At the DFT (r2SCAN) level, yttrium diffusing by the vacancy mechanism in Mo2C (Pbcn, No. 60) (substituting for Mo, with an Mo vacancy partner, cell setting a < c < b) (remark: not checked against measurements; activation energies built on it missed their lab check) shows an energy barrier for migration parallel to [001] of 3.48 eV, an upper bound on the migration barrier for three-dimensional diffusion of 3.75 eV and a highest transition-state energy among the impurity hops, referenced to the ground-state impurity–vacancy complex of 3.00 eV. At the DFT (r2SCAN) level, Pt migration by the vacancy mechanism in theta-TaN (P-6m2) (path: the lowest for long-range travel within one plane, on Ta's site, paired with a vacancy of Ta) (remark: not checked against measurements) shows a migration barrier of 3.37 eV, a migration volume ΔV_m = ∂E_m/∂P of 2.8 Å3, a rate of change of the diffusion barrier with equibiaxial tensile strain in the (001) plane of -163 meV/%, a lowest (signed) strain coefficient of the migration energy among orientations, under uniaxial tension along [100] of -95 meV/% and a maximum strain derivative of the migration barrier over orientations, uniaxial stress along [100] (tensile strain positive) of 18 meV/%. At the PBEsol on r²SCAN geometries level, iridium diffusing by the vacancy mechanism in NbC (Fm-3m, No. 225) (substitutional on the C site, paired with V_C) (remark: not checked against measurements; the ideal crystal is unstable in this method; activation energies built on it missed their lab check) shows a 3D migration barrier of 2.67 eV and a highest transition-state energy among the impurity hops, referenced to the ground-state impurity–vacancy complex of 1.84 eV. At the optB86b-vdW on r²SCAN geometries level, iridium diffusing interstitially in Ti2CN (I4_1/amd, No. 141) (alloy with an ordered atomic arrangement) (remark: not checked against measurements) shows an energy barrier for migration parallel to [100] of 0.72 eV, a 3D migration barrier of 1.05 eV and a solution energy at the highest saddle point, relative to bulk Ir of 10.30 eV. At the DFT (r2SCAN) level, Au migration by the interstitial mechanism in Mo3Si (Pm-3n) (remark: not checked against measurements) shows a 3D migration barrier of 1.41 eV and a solution energy at the highest saddle point, relative to bulk Au of 8.90 eV. At the DFT (r2SCAN) level, diffusion of the Ru vacancy along the coincidence interface of RuAl(110) with Ti-terminated TiN(111) (matched at 13:21 surface cells, rotated by 11.3°, TiN strained by 1.7% and -1.2%) (remark: this method missed its lab check; an idealized interface) shows a migration activation energy E_a,m parallel to [001] of 2.48 eV, a migration activation energy E_a,m parallel to [1-10] of 2.32 eV, a lowest-direction migration energy relative to bulk of 0.21 eV and a migration barrier in the easiest direction minus the bulk's, plus the segregation energy of -0.11 eV. At the PBEsol on r²SCAN geometries level, platinum diffusing by the vacancy mechanism in NiSi (Pnma, No. 62) (initial Pt substitution on the Si sublattice with an Si vacancy, most stable pair places Pt on a Ni site, setting b < a < c) (remark: not checked against measurements; activation energies built on it missed their lab check) shows an energy barrier for migration parallel to [010] of 1.62 eV, an upper bound on the migration barrier for three-dimensional diffusion of 2.05 eV and a highest transition-state energy among the impurity hops, referenced to the ground-state impurity–vacancy complex of 1.62 eV. At the DFT (r2SCAN) level, diffusion of the interstitial H along the coincidence interface of RuAl(110) with Ta-terminated WC-type TaN(0001) (6:10 supercell match, relative rotation 24.7°, with the strain (1.6% and -0.5%) applied to TaN) (remark: this method missed its lab check; an idealized interface) shows a migration activation energy E_a,m parallel to [001] of 0.55 eV, a migration activation energy E_a,m parallel to [1-10] of 0.55 eV, a lowest-direction migration energy relative to bulk of 0.35 eV and a migration barrier in the easiest direction minus the bulk's, plus the segregation energy of -0.07 eV. At the optB86b-vdW on r²SCAN geometries level, Ti migration by the vacancy mechanism in NbSi2 (P6222) (on Nb's site, paired with a vacancy of Nb) (remark: not checked against measurements; an upper bound; activation energies built on it missed their lab check) shows an energy barrier for migration parallel to [001] of 4.58 eV, an upper bound on the migration barrier for three-dimensional diffusion of 4.89 eV and a highest transition-state energy among the impurity hops, referenced to the ground-state impurity–vacancy complex of 4.07 eV. At the optB86b-vdW on r²SCAN geometries level, beryllium diffusing interstitially in IrO2 (P4_2/mnm, No. 136) (remark: not checked against measurements) shows an energy barrier for migration parallel to [001] of 0.95 eV, a 3D migration barrier of 2.29 eV and a solution energy at the highest saddle point, relative to bulk Be of -0.80 eV. According to RPBE on r²SCAN geometries, rhenium diffusing interstitially in HfC (Fm-3m, No. 225) (remark: not checked against measurements) has a 3D migration barrier of 0.54 eV and a solution energy at the highest saddle point, relative to bulk Re of 10.15 eV. According to DFT (r2SCAN), Sn migration by the vacancy mechanism in cubic Sc2O3 (Ia-3) (path: the lowest for long-range travel, on Sc's site, paired with a vacancy of Sc, charge -2) (remark: not checked against measurements) has a migration barrier of 2.84 eV. At the optB86b-vdW on r²SCAN geometries level, Ge migration by the interstitial mechanism in NiSi2 (Fm-3m) (remark: not checked against measurements) shows a 3D migration barrier of 0.97 eV and a solution energy at the highest saddle point, relative to bulk Ge of 4.99 eV. At the RPBE on r²SCAN geometries level, rhodium diffusing by the vacancy mechanism in Os (P6_3/mmc, No. 194) (substitutional on the Os site, paired with V_Os) (remark: not checked against measurements) shows a migration energy in the (001) plane of 2.98 eV, an upper bound on the migration barrier for three-dimensional diffusion of 3.15 eV, a highest transition-state energy among the impurity hops, referenced to the ground-state impurity–vacancy complex of 2.49 eV and a vacancy–solute binding energy, positive for attraction of 0.18 eV. At the DFT (r2SCAN) level, Ge migration by the vacancy mechanism in MoN (Pnma) (on Mo's site, paired with a vacancy of Mo, axes b < c < a) (remark: not checked against measurements; the perfect host can distort, which makes this less sure; a structure wasn't relaxed in its final electronic state; activation energies built on it missed their lab check) shows an energy barrier for migration parallel to [010] of 2.78 eV, an upper bound on the migration barrier for three-dimensional diffusion of 3.44 eV and a highest transition-state energy among the impurity hops, referenced to the ground-state impurity–vacancy complex of 2.78 eV. At the RPBE on r²SCAN geometries level, scandium diffusing by the vacancy mechanism in Ta2AlC (P6_3/mmc, No. 194) (from substitutional Sc on the Al sublattice plus an Al vacancy, the most stable pair having Sc on an Ta site) (remark: not checked against measurements; activation energies built on it missed their lab check) shows a migration energy in the (001) plane of 1.05 eV and a highest transition-state energy among the impurity hops, referenced to the ground-state impurity–vacancy complex of 1.05 eV.